Calculated properties

Pb2BiTaO6 (space group I4/m); PBE; orientationally averaged effective hole mass (harmonic average) 0.460 m₀
clausthalite (lead monoselenide); r²SCAN; calculated electronic band gap 0.67 eV [measured: band gap 0.27 eV (cubic, 300 K)]
InGaTe2 (space group I222), +1% biaxial strain in the (100) plane; PET-OMat-S (machine-learned potential); E_strain 0.673 meV per atom; mean biaxial stress (tension positive) 0.347 GPa
AlSb (space group F-43m), +1% uniaxial strain along [111]; r²SCAN; orientationally averaged effective hole mass (harmonic average) 0.203 m₀ [measured: unstrained AlSb (F-43m): hole mass 0.4 m_e (mean value)]
ordered In0.75Ga0.25Te (space group I-42m); r²SCAN; lowest ω_opt(Γ) (< 0 if imaginary) -35.64 1/cm
dipalladium silicide (Pd2Si) (space group Pnma); SevenNet-0 (machine-learned potential); bulk modulus B_0 168 GPa
Mn2AlAs (space group P21); PET-OMat-S (machine-learned potential); atomic volume 13.4 Å³/atom
Mn6O11F (space group Amm2); PBE+U; maximum site-projected spin moment 3.630 μB
HfS2, sheet, +4% uniaxial strain along a shortest lattice vector, other dimensions held; PBE; ionization energy 6.45 eV
PbSiGe2 (space group Cm), P1 ordered phase, 50% dissimilar pairs; r²SCAN; enthalpy of formation 0.22 eV per atom
platinum digermanide (PtGe2) (space group Pnnm); r²SCAN; enthalpy of formation -0.33 eV per atom
Ge7Si (space group R3); LDA; atomic volume 20.0 Å³/atom